Calculated properties

- gaseous GaClI2, name: chlorodiiodogallium: PBE0-D3(BJ)//ωB97X-D3(BJ) (remark: not checked against measurements) adiabatic IE 9.46 eV, adiabatic EA 2.11 eV
- gaseous InBr3(SMe2), name: tribromo(dimethyl sulfide)indium: PBE0-D3(BJ)//ωB97X-D3(BJ) (remark: not checked against measurements; DFT may falsely share the charge between the ion's pieces) AIE (cation is a loosely bound fragment complex) 8.87 eV
- gaseous YCl3(C2H4), name: trichloro(ethylene)yttrium: ωB97M-V//ωB97X-D3(BJ) (remark: not checked against measurements; DFT may falsely share the charge between the ion's pieces) AIE (cation is a loosely bound fragment complex) 10.02 eV
- gaseous ZrCl3(NMe2), name: trichloro(dimethylamido)zirconium: B2GP-PLYP-D3(BJ)//ωB97X-D3(BJ) (remark: not checked against measurements; a structure keeps a stray imaginary mode) adiabatic IE 8.59 eV
- gaseous TiCl4(PH3), name: tetrachloro(phosphine)titanium: r2SCAN-D4//ωB97X-D3(BJ) (remark: not checked against measurements; DFT may falsely share the charge between the ion's pieces) AIE (cation is a loosely bound fragment complex) 9.11 eV
- gaseous SiHFCl, name: chlorofluorosilyl radical: B2GP-PLYP-D3(BJ)//ωB97X-D3(BJ) adiabatic IE 8.00 eV, adiabatic EA 1.96 eV
- gaseous SiH3N: ωB97M-V//ωB97X-D3(BJ) (remark: not checked against measurements) AIE (cation rearranges) 6.96 eV
- gaseous Te(SH), name: (sulfanyl)tellurium: B2GP-PLYP-D3(BJ)//ωB97X-D3(BJ) (remark: not checked against measurements; a ground state's spin is unsure) adiabatic IE 8.47 eV